At the RPBE//r2SCAN+rVV10 level, the reaction Si-H* + ZrCl4 → Si-ZrCl3* + HCl (ligand exchange on a hydrogen-ended surface) on Si(111), with one H on each top Si atom (1.15 nm² cell) (remark: not checked against measurements) shows an adsorption energy before reaction (negative if bound) of 0.30 eV, a reaction energy (from the separated reactants to the separated products) of 1.88 eV, a reaction energy (from the separated reactants to the adsorbed products, before desorption) of 2.20 eV and a desorption energy of the gaseous product of -0.33 eV.